We ran r2SCAN+rVV10 on the reaction MoO2(acac)2 → C10H13MoO6* + H* (by C-H scission; MoO2(acac)2 = bis(acetylacetonato)dioxomolybdenum) at a full inhibitor layer of aniline (bound by aniline → C6H6N* + ½ H2; 2.0 per nm²) on bare (110) face of tungsten (surface cell area 1.48 nm²) and found that its Bader charge of the reacting W atom at the transition state is 0.13 e, its Bader charge of the reacting C atom at the transition state is -0.12 e and its Bader charge of the reacting H atom at the transition state is -0.20 e.